DFT results

With LAK on r2SCAN geometries, we obtain for an O atom (bonded to 3 In and 1 Zn; 3.45 Å from the defect) at an O vacancy (charge +2; the missing O was bonded to 1 In and 3 Zn; nearest metals Zn at 2.0 Å, Zn at 2.2 Å, Zn at 2.5 Å, In at 2.6 Å and Zn at 3.4 Å) in In-Zn-O in the amorphous phase (In:Zn at. ratio 1:1) (remark: such values missed their lab check; a learned potential made the glass) a ¹⁷O quadrupole coupling constant (C_Q) of -1.71 MHz.
With HSE06 on r2SCAN geometries, we obtain for an O atom (bonded to 1 In, 1 Ga and 2 Zn; 3.93 Å from the defect) at interstitial H (charge -1; as H on metal; nearest metals Ga at 1.7 Å, Zn at 1.7 Å, Ga at 2.5 Å, Zn at 2.7 Å and Ga at 3.0 Å) in amorphous phase of In-Ga-Zn-O with 1:2:1 cation stoichiometry (remark: such values missed their lab check; a learned potential made the glass; usually not the lowest form at this charge; includes a lasting rearrangement of the glass) a ¹⁷O quadrupole coupling constant (C_Q) of 3.15 MHz.
With HSE06 on r2SCAN geometries, we obtain for an O atom (bonded to 3 In and 1 Ga; 2.68 Å from the defect) at interstitial H (charge +1; as a hydroxyl; nearest metals Ga at 2.3 Å, Ga at 2.3 Å, Ga at 2.5 Å, Ga at 2.9 Å and In at 3.2 Å) in amorphous In-Ga oxide (In:Ga = 1:1) (remark: such values missed their lab check; a learned potential made the glass) a ¹⁷O quadrupole coupling constant (C_Q) of -2.84 MHz.
With LAK on r2SCAN geometries, we obtain for an O atom (bonded to 2 Ga and 1 Zn; 3.46 Å from the defect) at an O vacancy holding two H (charge 0; as two H on metals; the missing O was bonded to 3 Ga; nearest metals Ga at 1.8 Å, Ga at 2.0 Å, Ga at 2.4 Å, Ga at 2.8 Å and Zn at 3.2 Å) in amorphous phase of In-Ga-Zn-O with 1:4:1 cation stoichiometry (remark: such values missed their lab check; a learned potential made the glass) a ¹⁷O quadrupole coupling constant (C_Q) of 4.64 MHz.
Calculations on an O atom (bonded to 2 In and 2 Zn; 2.84 Å from the defect) at an O vacancy (charge +2; the missing O was bonded to 2 Ga and 1 Zn; nearest metals Ga at 2.1 Å, Ga at 2.7 Å, Zn at 2.7 Å, Ga at 3.4 Å and Zn at 3.9 Å) in amorphous InGaZnO4 (cooled at 270 K/ps) with HSE06 on r2SCAN geometries (remark: such values missed their lab check; a learned potential made the glass) yield a ¹⁷O quadrupole coupling constant (C_Q) of 2.52 MHz.
Calculations on an O atom (bonded to 1 In, 1 Ga and 2 Zn at 1.91 to 2.43 Å) in amorphous In-Ga-Zn oxide (In:Ga:Zn = 1:1:2) (defect-free, quenched sample 3) with LAK on r2SCAN geometries (remark: such values missed their lab check; a learned potential made the glass) yield a ¹⁷O quadrupole coupling constant (C_Q) of 3.34 MHz.
Calculations on an O atom (bonded to 4 Zn; 3.13 Å from the defect) at an O vacancy (charge 0; the missing O was bonded to 4 Zn; nearest metals Zn at 1.5 Å, Zn at 1.8 Å, Zn at 1.9 Å, Zn at 3.2 Å and Zn at 3.3 Å) in amorphous In-Ga-Zn oxide (In:Ga:Zn = 1:1:4) with LAK on r2SCAN geometries (remark: such values missed their lab check; a learned potential made the glass) yield a ¹⁷O quadrupole coupling constant (C_Q) of -2.29 MHz.
Calculations on an O atom (bonded to 1 In and 3 Zn at 1.94 to 2.15 Å) in amorphous In-Zn oxide (In:Zn = 1:3) (defect-free, quenched sample 4) with r2SCAN with semicore states (remark: such values missed their lab check; a learned potential made the glass) yield a ¹⁷O quadrupole coupling constant (C_Q) of -2.46 MHz.
With LAK on r2SCAN geometries, we obtain for an O atom (bonded to 2 In, 1 Ga and 1 Zn; 3.25 Å from the defect) at an O vacancy (charge +2; the missing O was bonded to 2 In, 1 Ga and 1 Zn; nearest metals In at 2.2 Å, Ga at 2.3 Å, In at 2.3 Å, Zn at 2.9 Å and Zn at 3.4 Å) in amorphous In-Ga-Zn oxide (In:Ga:Zn = 2:1:3) (remark: such values missed their lab check; a learned potential made the glass; includes a lasting rearrangement of the glass) a ¹⁷O quadrupole coupling constant (C_Q) of 1.65 MHz.
Calculations on an O atom (bonded to 2 Ga and 1 Zn at 1.81 to 1.95 Å) in amorphous phase of In-Ga-Zn-O with 2:1:2 cation stoichiometry (defect-free, quenched sample 1) with LAK on r2SCAN geometries (remark: such values missed their lab check; a learned potential made the glass) yield a ¹⁷O quadrupole coupling constant (C_Q) of 4.88 MHz.
With LAK on r2SCAN geometries, we obtain for an O atom (of a hydroxyl; neighbours Ga at 2.00 Å (which has 3 O), Ga at 2.03 Å (5 O); H at 0.967 Å; 0.97 Å from the defect) at interstitial H (charge -1; as a hydroxyl; nearest metals Ga at 2.5 Å, Ga at 2.5 Å, Zn at 2.6 Å, Zn at 2.7 Å and Ga at 3.1 Å) in amorphous Ga-Zn oxide (Ga:Zn = 2:1) (remark: such values missed their lab check; a learned potential made the glass; metals trap two of the electrons, and in HSE06 such forms are almost never as stable as charge +1; includes a lasting rearrangement of the glass; the sign means little, as η is near 1) a ¹⁷O quadrupole coupling constant (C_Q) of -6.59 MHz and a quadrupolar asymmetry parameter ηQ of 0.85.
With HSE06 on r2SCAN geometries, we obtain for an O atom (bonded to 1 In and 2 Ga at 1.82 to 2.12 Å) in In-Ga-O in the amorphous phase (In:Ga at. ratio 1:2) (defect-free, quenched sample 2) (remark: such values missed their lab check; a learned potential made the glass) a ¹⁷O quadrupole coupling constant (C_Q) of 5.30 MHz.